Formula & Space group & Case & Functional & Remark & Result \\
\hline
SiC (silicon carbide) & F-43m & interstitial B at the core of the pure-edge Lomer dislocation with Si core atoms, Burgers vector 1/2⟨110⟩, line along ⟨110⟩, glide plane (001), core structure: 5/7 ring, one defect per 12.3 Å of line & DFT-r2SCAN & this method missed its lab check in Si; the crystal between the cell's cores is strongly sheared & defect–dislocation interaction energy, attraction counted as positive, Fermi energy 0.34 eV above the valence band edge 3.11 eV; defect–dislocation interaction energy, attraction counted as positive, Fermi energy 1.66 eV above the valence band edge 4.78 eV \\
Si & Fd-3m & interstitial Na at the perfect 60° dislocation, Burgers vector 1/2⟨110⟩, line along ⟨110⟩, glide plane (111), core structure: glide set, with a 5/7 ring and its core atoms paired along the line, one defect per 15.4 Å of line & DFT-r2SCAN & this method missed its lab check; the clean dislocation would itself be charged & segregation energy to the dislocation for charge state +1, sign chosen so that positive means attraction 1.96 eV \\
GaAs & F-43m & Cr on Ga's site at the perfect screw dislocation, Burgers vector 1/2⟨110⟩, line along ⟨110⟩, core structure: glide set, reconstructed with a double period, one defect per 16.0 Å of line & DFT-r2SCAN & this method missed its lab check in Si & defect–dislocation interaction energy, attraction counted as positive, Fermi energy 0.14 eV above the valence band edge 0.78 eV; defect–dislocation interaction energy, attraction counted as positive, Fermi energy 0.79 eV above the valence band edge 1.08 eV \\